compound; space group; case; method; remark; formation energy [eV]
InGa2N2As; P3m1; neutral Ga vacancy (next to 1 N), 24-atom cell, from the pure elements; rMS-RPBEl; -; 1.4
CaCu12; C2/m, No. 12; Vac(Cu)^{×} defect (site 2 of 3), Ca-rich environment, 26 atoms per supercell; r2SCAN+D3(BJ)-ATM; -; 0.9
MgLu2TiO6; P21/c, No. 14; Li(i)^{×} defect, supercell size: 40 atoms, reference: pure elements; AM05; doubtful: it includes the strain energy of another functional's geometry; 1.5
Ca2Au3Ga4Al; P-4m2; neutral Ca vacancy, 30-atom cell, from the pure elements; r²SCAN; -; 3.4
Sr4YTe5; I4/m, No. 87; Vac(Te)^{×} defect (next to 4 Sr and 2 Y), supercell size: 30 atoms, reference: pure elements; GGA-PBEsol; -; 3.9
Cd5S3Se2; Immm, No. 71; Vac(S)^{×} defect (site 1 of 2), supercell size: 30 atoms, reference: pure elements; r²SCAN; -; 2.8
CoPtNi2; P4/mmm, No. 123; Ni(Pt)^{×} defect, supercell size: 32 atoms, reference: pure elements; r2SCAN+rVV10; doubtful: it includes the strain energy of another functional's geometry; 0.7
Sr3Pd4Sb4; Immm, No. 71; Vac(Sr)^{×} defect (12-fold site), supercell size: 33 atoms, reference: pure elements; r2SCAN+SOC; doubtful: it includes the strain energy of another functional's geometry; 3.9
V3Ru; Fm-3m, No. 225; Va(V)^{×} defect (next to 8 V), Ru-rich environment, 32 atoms per supercell; r²SCAN; -; 2.0
CsRbLa2O4; P-6m2, No. 187; Vac(Cs)^{×} defect, supercell size: 32 atoms, reference: pure elements; GGA-PBEsol; -; 2.8
TaRu3Si2; P4/mmm, No. 123; C(i)^{×} defect, supercell size: 24 atoms, reference: pure elements; r²SCAN; -; -0.6
MgPd3O6; Cmmm, No. 65; Vac(O)^{×} defect (3-fold site), supercell size: 40 atoms, reference: pure elements; SOGGA; -; 2.1
Cs3IrF6; C2/m, No. 12; O(i)^{×} defect, supercell size: 30 atoms, reference: pure elements; DFT-LDA; doubtful: it includes the strain energy of another functional's geometry; -1.2
Ta7Mo; Pmmm; neutral Mo-on-Ta antisite (site 4 of 5), 32-atom cell, Mo-rich; r²SCAN; -; -0.2
Sn3Si2; Cm; neutral Sn vacancy (site 1 of 6), 30-atom cell, Si-rich; DFT-LDA; -; 1.6
TiMoSiC3; P3m1; neutral Ti vacancy (site 2 of 2), 48-atom cell, from the pure elements; r2SCAN+SOC; doubtful: it includes the strain energy of another functional's geometry; 5.4
Mg2Sc6N; Fm-3m, No. 225; Vac(N)^{×} defect, supercell size: 36 atoms, reference: pure elements; HSE; doubtful: it includes the strain energy of another functional's geometry; 4.8
W3MoSeTe7; P3m1, No. 156; Se(W)^{×} defect (site 1 of 3), supercell size: 36 atoms, reference: pure elements; r²SCAN; doubtful: it includes the strain energy of another functional's geometry; 3.1
In5Ga3Te3Se5; P1; neutral Te vacancy (site 3 of 3), 32-atom cell, from the pure elements; DFT-LDA; doubtful: it includes the strain energy of another functional's geometry; 2.0
CdGa4O7; C2/c, No. 15; O(i)^{×} defect, supercell size: 24 atoms, reference: pure elements; SCAN+rVV10; doubtful: it includes the strain energy of another functional's geometry; 1.5
TaRu5; C2/c, No. 15; Ru(Ta)^{×} defect, Ru-rich environment, 36 atoms per supercell; GGA-PBEsol; -; 0.4
HfNiAl5; P4/mmm, No. 123; Vac(Ni)^{×} defect, supercell size: 28 atoms, reference: pure elements; r²SCAN; -; 2.3
BaRuSbO6; P312, No. 149; Vac(O)^{×} defect, supercell size: 27 atoms, reference: pure elements; MACE-MPA-0 (machine-learned potential); -; 2.9
Ag4Zn3; I4/mmm, No. 139; Vac(Ag)^{×} defect (site 1 of 2), Zn-rich environment, 35 atoms per supercell; PET-MAD-S 1.6 (machine-learned potential); doubtful: it relaxed to a cell whose proportions differ from the given one's by over 8%; 0.6
FeAs2O; Pmc21, No. 26; Vac(As)^{×} defect (4-fold site), supercell size: 32 atoms, reference: pure elements; rVV10; -; 0.9
Mn4ZnGaC2; P-6m2, No. 187; Vac(C)^{×} defect, supercell size: 32 atoms, reference: pure elements; r²SCAN; -; 0.8
VPt4Pd2; C2/m; neutral V-on-Pd antisite, 28-atom cell, from the pure elements; GGA-PBEsol; -; -0.9
CeNiAs; P-6m2, No. 187; Vac(Ce)^{×} defect, supercell size: 24 atoms, reference: pure elements; HSE; doubtful: it includes the strain energy of another functional's geometry; 5.3
Ga3Al3N5P; Pm, No. 6; Vac(N)^{×} defect (site 1 of 5), supercell size: 24 atoms, reference: pure elements; r2SCAN+D3(BJ); -; 4.7
Ga3AlP3Sb; Pmm2, No. 25; P(i)^{×} defect, supercell size: 32 atoms, reference: pure elements; PET-OMat-S+D3(BJ) (machine-learned potential); -; 2.4
MnFe8Pt2Pd; Pm; neutral Fe-on-Pt antisite (next to 11 Fe and 1 Mn), 24-atom cell, from the pure elements; WC; "not the ground state; doubtful: it includes the strain energy of another functional's geometry"; 0.8
Rb2Ag2ZrSe2Te2; C2, No. 5; Se(i)^{×} defect, supercell size: 36 atoms, reference: pure elements; r2SCAN+D3(BJ)-ATM; doubtful: it includes the strain energy of another functional's geometry; 0.3